DFT results

In2PbGeTe2 (space group Cm, #8) was studied in rVV10, where its unit-cell parameter a equals 7.792 Å, its lattice constant b equals 4.498 Å, its c equals 12.69 Å, its crystal density equals 5.830 g/cm3, its mean NN distance equals 2.815 Å and its conventional-cell β equals 101.7 °.
Within DFT (PBEsol), Ta4CoP (space group I422, #97) (remark: doubtful) is found to have an electrical resistivity at 300 K of 81 micro-ohm cm.
BaAl2SiSe6 (space group P1, #1) ((010) in-plane biaxial strain of +2.4%) was studied in DFT (r2SCAN), where its average volume per atom equals 28 Å^3/atom.
Nb2Pt (space group I4/mcm) (at 3 GPa) was studied in DFT (r2SCAN), where its min. optical phonon freq. at Γ (imag. as negative) equals 89.44 1/cm.
CuSnTe2 (space group R-3m, #166) was studied in DFT (PBEsol) (remark: without LO-TO splitting), where its highest phonon wavenumber at q = 0 (without LO–TO splitting) equals 142 1/cm.
Within r²SCAN+D3(BJ)-ATM, ScPd4AlGa2 (space group P4/mmm, #123) is found to have a density of states within about 0.2 eV of the Fermi energy of 0.404 states/eV per atom.
Within DFT (PBEsol), AgIn2AsS2 (space group I-4m2, #119) is found to have an average volume per atom of 25 Å^3/atom.
SrCa2O3 (space group P-3m1, #164) (under an applied pressure of 12 GPa) was studied in DFT (LDA), where its low-frequency dielectric constant equals 13.
Within hybrid DFT (HSE06), RbTlPdF3Br (space group Pm, #6) ((001) in-plane biaxial strain of +2%) is found to have a calculated minimum direct energy gap of 3.026 eV.
ordered Mg0.2Hg0.8Se0.2Te0.8 (space group R3m, #160) was studied in hybrid DFT (HSE06), where its calculated bandgap energy equals 0.0 eV.
Within DFT (PBEsol), In2Al2S2TeSe (space group Pm) is found to have a m_h* (harmonic average over directions) of 0.461 mₑ, an isotropic shear modulus μ (Hill approximation) of 19.06 GPa, a Hill-averaged Young's modulus of 46.24 GPa, a highest Γ-point phonon frequency of the simulation cell of 431.1 1/cm, a Hill-averaged Poisson ratio of 0.213 and a speed of sound (longitudinal, polycrystalline) of 3.298 km s⁻¹.
GePb5C2 (space group P3m1) was studied in DFT (r2SCAN) (remark: without LO-TO splitting), where its highest phonon wavenumber at q = 0 (without LO–TO splitting) equals 702 1/cm.
TiWN (space group Imma, #74) was studied in hybrid DFT (HSE06), where its calculated bandgap energy equals 0.0 eV.
Within r²SCAN+D3(BJ), ordered BaTe0.75Se0.25 (space group Pm-3m, #221) (at the lattice parameters of Ba4PoTe3) is found to have a low-frequency dielectric constant of 16.
Within DFT (PBEsol), In4Ga3P2As5 (space group R3m, #160) is found to have an elastic tensor component C44 of 29.02 GPa, a Hill-averaged Poisson ratio of 0.279, a Vickers hardness H_V from an empirical formula of 4.869 GPa, a speed of sound (longitudinal, polycrystalline) of 4.484 km s⁻¹, a transverse wave speed c_T in a polycrystalline solid of 2.481 km s⁻¹ and a Debye temperature from elastic constants of 281.4 K.
Ga2AlAs3 (space group I-4m2) (at 1 GPa) was studied in PET-OMat-S+D3(BJ) (machine-learned potential), where its average volume per atom equals 23 Å^3/atom.
Within hybrid DFT (HSE06), GaBP2 (space group P-4m2, #115) (-1.6% [100] uniaxial strain) is found to have a calculated bandgap energy of 1.0 eV.
Within DFT (PBEsol), ordered GaAs0.25Sb0.75 (space group Pmm2, #25) is found to have an E_form of -0.2 eV/atom.
Cu3AsS4 (space group Pmn21) (-0.5% biaxial strain in the (100) plane) was studied in DFT (r2SCAN), where its longest S bond length in the first coordination shell equals 2.303 Å and its out-of-plane strain normal to (100) equals 0.413 %.
Within DFT (LDA), Ag2CdGeTe4 (space group I-42m, #121) is found to have an E_form of 0.0 eV/atom.
PbZn3Se2Te2 (space group Pm) was studied in PET-OMat-S (machine-learned potential), where its E_form equals -0.5 eV/atom.
Na3HCl2 (space group P-3m1, #164) was studied in PET-MAD-S 1.6+D3(BJ) (machine-learned potential), where its compression modulus equals 24 GPa.
Within DFT (PBEsol), AlGeP (space group Cm) is found to have a highest Γ-point phonon frequency of the simulation cell of 429.7 1/cm.
Within DFT (r2SCAN), Rh5Cu (space group P4/mmm, #123) (under an applied pressure of 16 GPa) is found to have a unit-cell parameter a of 2.645 Å, a c of 10.88 Å, a crystal density of 12.61 g/cm3, a mean NN distance of 2.589 Å, a shortest Cu–neighbor distance in the first coordination shell of 2.551 Å and a longest Cu bond length in the first coordination shell of 2.645 Å.